| Formula | Space group | System | Functional | Remark | Result |
|---|---|---|---|---|---|
| SnHfO₃ | R3̄c | - | RPA@r2SCAN | - | total-energy difference E − E_R3m 91.65 meV atom⁻¹ |
| Ca₃SiO | Imma | - | optPBE-vdW | without LO-TO splitting | top zone-centre optical mode 380 cm-1 |
| YHOSe | P2₁/m | -4.5% biaxial strain in the (001) plane | r2SCAN meta-GGA | - | min. optical phonon freq. at Γ (imag. as negative) 92.82 cm-1 |
| ZrTa₂VSi₂ | Cm | - | DFT (PBEsol) | - | incompressibility 189 GPa |
| Zn₃Al₅ | R3̄m | - | DFT (PBEsol) | - | formation energy per atom 0.03 eV per atom |
| Na₃LaAc₂Te₆ | C2/m | - | DFT (PBEsol) | - | harmonic mean of the directional hole effective masses 0.850 m_0; arithmetic mean of the Voigt and Reuss shear moduli 15.34 GPa; polycrystalline Young's modulus (Hill) 38.78 GPa; highest zone-center phonon frequency of the computed cell 145.2 cm-1; mixing enthalpy with respect to R3̄m NaAcTe₂ and R3̄m NaLaTe₂ 1.698 meV atom⁻¹; Voigt-Reuss-Hill Poisson ratio ν_VRH 0.264 |
| Na₂CaSnBr₆ | R3 | - | MACE-MPA-0 (machine-learned potential) | - | atomic volume 33.0 Å³ per atom |
| MgCu2Ga | P4/mmm | +2.4% shear strain between [100] and [001] | HSE06 hybrid DFT | without LO-TO splitting | top zone-centre optical mode 291 cm-1 |
| Sn₃Si₄C₃ | R3m | +2% biaxial strain in the (0001) plane | r2SCAN+SOC | - | calculated electronic band gap 0.00 eV |
| AgHg₂InTe₂Se₂ | Fmm2 | - | HSE06 hybrid DFT | - | atomic volume 31.7 Å³ per atom |
| CdHgTe2 | R3m | - | DFT (PBEsol) | - | formation energy per atom -0.26 eV per atom |
| ordered Sn₀.₆Si₀.₄ | Imm2 | +0.5% uniaxial strain along [010] | HSE12s | - | strain energy Es 0.221 meV atom⁻¹; uniaxial stress (tension positive) 0.503 GPa |
| MnPd₂Pb | Fm3̄m | +2.4% biaxial strain in the (001) plane | r2SCAN meta-GGA | - | min. optical phonon freq. at Γ (imag. as negative) 82.59 cm-1 |
| In₃Sc₂Os | P4/mmm | - | vdW-DF3-opt1 | - | formation energy per atom -0.33 eV per atom |
| Ti₆MoWCo₄ | I4/mmm | - | r2SCAN meta-GGA | - | N(E) within ~0.4 eV of EF 0.878 states/eV per atom |
| Ti₆InGe | P6̄m2 | - | DFT (PBEsol) | - | calculated electronic band gap 0.00 eV |
| AuAsTe4 | C2/m | -0.75% uniaxial strain along [100] | WC | - | N(E) within ~0.2 eV of EF 0.490 states/eV per atom; strain energy Es 0.182 meV atom⁻¹; uniaxial stress (tension positive) -0.332 GPa |
| SrAgCu₂ | R3̄m | - | HSE06 hybrid DFT | doubtful: it includes the strain energy of another functional's geometry | formation energy per atom -0.06 eV per atom |
| Ti₇In | Fm3̄m | - | r2SCAN meta-GGA | - | formation energy per atom -0.02 eV per atom |
| CsRbTlInO4 | P2/m | - | DFT-LDA | - | mean clamped-ion dielectric constant 4.882; orientationally averaged refractive index in the long-wavelength limit 2.210 |
| HfTa3Rh4 | Cm | +1.6% biaxial strain in the (001) plane | HSE06 hybrid DFT | - | N(E) within ~0.2 eV of EF 0.528 states/eV per atom |
| Zr4PtCu | I422 | - | DFT (PBEsol) | - | N(E) within ~0.2 eV of EF 1.070 states/eV per atom; arithmetic mean of the Voigt and Reuss shear moduli 31.00 GPa; polycrystalline Young's modulus (Hill) 86.44 GPa; elastic constant C11 189.7 GPa; elastic constant C12 124.8 GPa; elastic constant C13 101.4 GPa |
| TaW2Nb2 | I4/mmm | - | MACE-MPA-0 (machine-learned potential) | - | elastic constant C44 39.00 GPa; Voigt-Reuss-Hill Poisson ratio ν_VRH 0.378; longitudinal acoustic velocity (polycrystalline average) 4.919 km s⁻¹; shear sound speed (polycrystalline) 2.180 km s⁻¹; Debye temperature from elastic constants 283.1 K |
| InGaAl₂P₄ | P4̄2m | - | GW (G0W0@r2SCAN) | - | calculated Eg^dir 2.250 eV |